Q: What does r2SCAN give for a near-interface As dangling bond backed by Al, Ga and In (one each) in an Al2O3 on As-terminated In0.5Ga0.5As(001) stack (1.1 Å into the In0.5Ga0.5As from interface 1, the upper As-terminated (001) face of In0.5Ga0.5As against Al2O3, total charge 0, reaction: among the atoms of As• + NH3, a step that breaks As-As and N-H and forms As-H and As-N) (remark: one path at one site in one model; a more direct path may be much lower; not checked against measurements)?
A: The ETS relative to neutral DB + NH3(g) is 0.64 eV.

Task: estimate the HSE06 result for an O3≡Si• dangling bond near the SiO2/Si0.75Ge0.25(001) interface, with the Si0.75Ge0.25 pseudomorphically strained to Si (3.6 Å into the amorphous SiO2 from interface 2, total charge 0, reaction: Si• + NH3 → Si-NH2 + H) (remark: one path at one site in one model; the bonds that change differ from those named; more than one step, with one saddle converged; not checked against measurements).
Answer: ETS relative to neutral DB + NH3(g) 0.15 eV